DFT results

## diamond cubic Si [Fd-3m], Ge on Si's site next to interstitial Fe, charge +1, spin 3/2, about Cs symmetry, nucleus: Si with 4 Si at 2.36 to 2.42 Å and 1 Fe at 2.71 Å, 2.71 Å from the atom with the most spin, mean of 2 alike
HSE06 results
remark: the isotropic part lacks core polarization
isotropic ²⁹Si hyperfine coupling a: -6.01 MHz
axial ²⁹Si hyperfine coupling b (A∥ = a + 2b): -0.92 MHz